Simulation summary

Ba2GaTaO6 (Fm-3m, No. 225), temperature: 300
functional: HSE06
BTE-calculated κ_latt in the direction of easiest heat flow at 300 K (DFT-HSE06): 7.55 W/(m K)
average isotopically pure lattice thermal conductivity at 300 K (BTE, HSE06): 7.60 W/(m K)
HSE06-BTE ratio of four-phonon to total scattering for heat-conducting modes at T = 300 K: 5.4 %
Λ at κ_cum/κL = 0.5 (HSE06 phonon BTE, 300 K): 19.4 nm
HSE06 lattice thermal conductivity in the a direction at 300 K from the phonon BTE: 7.55 W/(m K)
κL along b at 300 K (BTE, HSE06): 7.55 W/(m K)

CaV2O6 (C2/c, No. 15), temperature: 300
functional: HSE06
BTE-calculated κ_latt in the direction of easiest heat flow at 300 K (DFT-HSE06): 3.43 W/(m K)
average isotopically pure lattice thermal conductivity at 300 K (BTE, HSE06): 2.18 W/(m K)
HSE06-BTE ratio of four-phonon to total scattering for heat-conducting modes at T = 300 K: 36.8 %
Λ at κ_cum/κL = 0.5 (HSE06 phonon BTE, 300 K): 4.7 nm
HSE06 lattice thermal conductivity in the a direction at 300 K from the phonon BTE: 1.83 W/(m K)
κL along b at 300 K (BTE, HSE06): 1.51 W/(m K)

AgFeGe2O6 (C2/c, No. 15), temperature: 300
functional: HSE06
remark: without scattering by spins
BTE-calculated κ_latt in the direction of easiest heat flow at 300 K (DFT-HSE06): 2.51 W/(m K)
average isotopically pure lattice thermal conductivity at 300 K (BTE, HSE06): 2.19 W/(m K)
HSE06 lattice thermal conductivity in the a direction at 300 K from the phonon BTE: 1.99 W/(m K)
κL along b at 300 K (BTE, HSE06): 2.05 W/(m K)
c-axis lattice thermal conductivity at 300 K from the Boltzmann transport equation with HSE06: 2.44 W/(m K)

cotunnite HfO2 (Pnma, No. 62)
functional: HSE06
BTE-calculated κ_latt in the direction of easiest heat flow at 300 K (DFT-HSE06): 8.17 W/(m K)

ordered BeSe0.25S0.75 (P-43m, No. 215), temperature: 300
functional: HSE06
BTE-calculated κ_latt in the direction of easiest heat flow at 300 K (DFT-HSE06): 78.06 W/(m K)
average isotopically pure lattice thermal conductivity at 300 K (BTE, HSE06): 94.83 W/(m K)
HSE06-BTE ratio of four-phonon to total scattering for heat-conducting modes at T = 300 K: 3.9 %
Λ at κ_cum/κL = 0.5 (HSE06 phonon BTE, 300 K): 277.1 nm
HSE06 lattice thermal conductivity in the a direction at 300 K from the phonon BTE: 78.06 W/(m K)
κL along b at 300 K (BTE, HSE06): 78.06 W/(m K)

cubic GaP
functional: HSE06
BTE-calculated κ_latt in the direction of easiest heat flow at 300 K (DFT-HSE06): 106.38 W/(m K)

CsRbBi2 (P21/c), temperature: 300
functional: HSE06
BTE-calculated κ_latt in the direction of easiest heat flow at 300 K (DFT-HSE06): 0.32 W/(m K)
average isotopically pure lattice thermal conductivity at 300 K (BTE, HSE06): 0.25 W/(m K)
HSE06-BTE ratio of four-phonon to total scattering for heat-conducting modes at T = 300 K: 12.3 %
Λ at κ_cum/κL = 0.5 (HSE06 phonon BTE, 300 K): 10.3 nm
HSE06 lattice thermal conductivity in the a direction at 300 K from the phonon BTE: 0.23 W/(m K)
κL along b at 300 K (BTE, HSE06): 0.32 W/(m K)

AlHSe (P42/mmc), temperature: 300, grain: 20
functional: HSE06
BTE-calculated κ_latt in the direction of easiest heat flow at 300 K (DFT-HSE06): 24.91 W/(m K)
average isotopically pure lattice thermal conductivity at 300 K (BTE, HSE06): 22.52 W/(m K)
HSE06-BTE ratio of four-phonon to total scattering for heat-conducting modes at T = 300 K: 7.3 %
Λ at κ_cum/κL = 0.5 (HSE06 phonon BTE, 300 K): 54.0 nm
HSE06 lattice thermal conductivity in the a direction at 300 K from the phonon BTE: 24.91 W/(m K)
κL along b at 300 K (BTE, HSE06): 24.91 W/(m K)

post-perovskite CaPtO3, temperature: 300
functional: HSE06
BTE-calculated κ_latt in the direction of easiest heat flow at 300 K (DFT-HSE06): 46.45 W/(m K)
average isotopically pure lattice thermal conductivity at 300 K (BTE, HSE06): 27.09 W/(m K)
HSE06-BTE ratio of four-phonon to total scattering for heat-conducting modes at T = 300 K: 4.8 %
Λ at κ_cum/κL = 0.5 (HSE06 phonon BTE, 300 K): 46.2 nm
HSE06 lattice thermal conductivity in the a direction at 300 K from the phonon BTE: 46.45 W/(m K)
κL along b at 300 K (BTE, HSE06): 11.57 W/(m K)

LuCuO3 (Pnma, No. 62)
functional: HSE06
BTE-calculated κ_latt in the direction of easiest heat flow at 300 K (DFT-HSE06): 9.67 W/(m K)

KAgV2Te2O12 (Cc, No. 9), temperature: 300
functional: HSE06
BTE-calculated κ_latt in the direction of easiest heat flow at 300 K (DFT-HSE06): 1.30 W/(m K)
average isotopically pure lattice thermal conductivity at 300 K (BTE, HSE06): 1.21 W/(m K)
HSE06-BTE ratio of four-phonon to total scattering for heat-conducting modes at T = 300 K: 14.4 %
Λ at κ_cum/κL = 0.5 (HSE06 phonon BTE, 300 K): 1.2 nm
HSE06 lattice thermal conductivity in the a direction at 300 K from the phonon BTE: 1.04 W/(m K)
κL along b at 300 K (BTE, HSE06): 1.30 W/(m K)

LiBO2 (I-42d), temperature: 300
functional: HSE06
BTE-calculated κ_latt in the direction of easiest heat flow at 300 K (DFT-HSE06): 38.12 W/(m K)
average isotopically pure lattice thermal conductivity at 300 K (BTE, HSE06): 37.40 W/(m K)
HSE06-BTE ratio of four-phonon to total scattering for heat-conducting modes at T = 300 K: 4.0 %
Λ at κ_cum/κL = 0.5 (HSE06 phonon BTE, 300 K): 73.6 nm
HSE06 lattice thermal conductivity in the a direction at 300 K from the phonon BTE: 35.12 W/(m K)
κL along b at 300 K (BTE, HSE06): 35.12 W/(m K)

CoAl(BO3)2 (R-3), temperature: 300
functional: HSE06
BTE-calculated κ_latt in the direction of easiest heat flow at 300 K (DFT-HSE06): 49.51 W/(m K)
average isotopically pure lattice thermal conductivity at 300 K (BTE, HSE06): 46.70 W/(m K)
HSE06-BTE ratio of four-phonon to total scattering for heat-conducting modes at T = 300 K: 2.0 %
Λ at κ_cum/κL = 0.5 (HSE06 phonon BTE, 300 K): 61.8 nm
HSE06 lattice thermal conductivity in the a direction at 300 K from the phonon BTE: 49.51 W/(m K)
κL along b at 300 K (BTE, HSE06): 49.51 W/(m K)

AuGaO2 (R-3m, No. 166), temperature: 300
functional: HSE06
BTE-calculated κ_latt in the direction of easiest heat flow at 300 K (DFT-HSE06): 30.74 W/(m K)
average isotopically pure lattice thermal conductivity at 300 K (BTE, HSE06): 23.57 W/(m K)
HSE06-BTE ratio of four-phonon to total scattering for heat-conducting modes at T = 300 K: 13.0 %
Λ at κ_cum/κL = 0.5 (HSE06 phonon BTE, 300 K): 72.5 nm
HSE06 lattice thermal conductivity in the a direction at 300 K from the phonon BTE: 19.83 W/(m K)
κL along b at 300 K (BTE, HSE06): 19.83 W/(m K)

alpha-MnTe, temperature: 300
functional: HSE06
remark: without scattering by spins
BTE-calculated κ_latt in the direction of easiest heat flow at 300 K (DFT-HSE06): 2.54 W/(m K)
average isotopically pure lattice thermal conductivity at 300 K (BTE, HSE06): 1.91 W/(m K)
HSE06 lattice thermal conductivity in the a direction at 300 K from the phonon BTE: 1.58 W/(m K)
κL along b at 300 K (BTE, HSE06): 1.58 W/(m K)
c-axis lattice thermal conductivity at 300 K from the Boltzmann transport equation with HSE06: 2.54 W/(m K)
experiment: thermal conductivity = 0.013 W/(cm K) (298 K, stoichiometric)

MgSi10C10 (P3m1, No. 156), temperature: 300
functional: HSE06
BTE-calculated κ_latt in the direction of easiest heat flow at 300 K (DFT-HSE06): 148.96 W/(m K)
average isotopically pure lattice thermal conductivity at 300 K (BTE, HSE06): 136.23 W/(m K)
HSE06-BTE ratio of four-phonon to total scattering for heat-conducting modes at T = 300 K: 4.1 %
Λ at κ_cum/κL = 0.5 (HSE06 phonon BTE, 300 K): 99.2 nm
HSE06 lattice thermal conductivity in the a direction at 300 K from the phonon BTE: 148.96 W/(m K)
κL along b at 300 K (BTE, HSE06): 148.96 W/(m K)